crystal; space group; method; result
Hf-Ta-Nb-Ir compound HfTaNbIr; F4̄3m; DFT-r2SCAN; "electronic density of states N(E_F) with SO coupling 0.82 per eV per atom; cohesion energy calculated with SO coupling 7.07 eV/atom"
Nb-Be-Bi compound NbBeBi; Cmcm; r2SCAN+rVV10; electronic density of states N(E_F) with SO coupling 0.31 per eV per atom
In₅P₃Te₃; Pmm2; r2SCAN+rVV10; electronic density of states N(E_F) with SO coupling 0.003 per eV per atom
Ba-Ag-Au compound Ba₂AgAu₂; P4/mbm; DFT-r2SCAN; electronic density of states N(E_F) with SO coupling 0.53 per eV per atom
Sc-Ir-Ga compound Sc₃Ir₄Ga; Pmmm; DFT-r2SCAN; electronic density of states N(E_F) with SO coupling 0.13 per eV per atom
Mg₂CoIrP₂ (magnesium cobalt iridium phosphide); Ibam; DFT-r2SCAN; "electronic density of states N(E_F) with SO coupling 0.34 per eV per atom; cohesion energy calculated with SO coupling 4.09 eV/atom"
ScAuSi (scandium gold silicide); P6₃mc; DFT-r2SCAN; electronic density of states N(E_F) with SO coupling 0.14 per eV per atom
Hf2SbAs; P63/mmc; DFT-r2SCAN; electronic density of states N(E_F) with SO coupling 0.22 per eV per atom
Ba-Rh-Sn compound Ba₃Rh₃Sn; Cmcm; DFT-r2SCAN; electronic density of states N(E_F) with SO coupling 0.61 per eV per atom
Sr-Pt-Al compound Sr₃Pt₅Al₆; Pmmn; DFT-r2SCAN; electronic density of states N(E_F) with SO coupling 0.48 per eV per atom
HfPd₈Sb₂ (hafnium palladium antimonide); Immm; DFT-r2SCAN; electronic density of states N(E_F) with SO coupling 0.33 per eV per atom
Hf₃Zr₂Ge₃ (hafnium zirconium germanide); P6₃/mcm; DFT-r2SCAN; electronic density of states N(E_F) with SO coupling 0.42 per eV per atom
HfNb₅C₄ (hafnium niobium carbide); C2/m; DFT-r2SCAN; "electronic density of states N(E_F) with SO coupling 0.37 per eV per atom; cohesion energy calculated with SO coupling 7.48 eV/atom"
CsPa2S5; Immm; r2SCAN+rVV10; electronic density of states N(E_F) with SO coupling 0.70 per eV per atom
AuInLa₃Mg₂Pt₂; Amm2; DFT-r2SCAN; electronic density of states N(E_F) with SO coupling 0.71 per eV per atom
BiSc₄Te₃ (bismuth scandium telluride); I4/mmm; r2SCAN+rVV10; electronic density of states N(E_F) with SO coupling 0.62 per eV per atom
LaAuZn₂Ge (lanthanum gold zinc germanide); I4mm; DFT-r2SCAN; electronic density of states N(E_F) with SO coupling 0.40 per eV per atom
Zr-Pt compound Zr₃Pt; Cmcm; DFT-r2SCAN; "electronic density of states N(E_F) with SO coupling 1.01 per eV per atom; cohesion energy calculated with SO coupling 6.09 eV/atom"
La₂Ir₄CuSb₃ (lanthanum iridium copper antimonide); P4̄m2; DFT-r2SCAN; electronic density of states N(E_F) with SO coupling 0.35 per eV per atom
Cs-Pd-Au compound Cs₂Pd₂Au; R3̄m; r2SCAN+rVV10; electronic density of states N(E_F) with SO coupling 0.53 per eV per atom
WIrP (tungsten iridium phosphide); Pnma; DFT-r2SCAN; "electronic density of states N(E_F) with SO coupling 0.14 per eV per atom; cohesion energy calculated with SO coupling 6.08 eV/atom"
Sr2Pt4Zn3Ge; P-4m2; DFT-r2SCAN; electronic density of states N(E_F) with SO coupling 0.43 per eV per atom
Fr₂Tl₃Sb (francium thallium antimonide); C2/c; DFT-r2SCAN; electronic density of states N(E_F) with SO coupling 0.31 per eV per atom
W-Ni-Pt compound WNi₆Pt₅; Immm; DFT-r2SCAN; "electronic density of states N(E_F) with SO coupling 0.91 per eV per atom; cohesion energy calculated with SO coupling 5.18 eV/atom"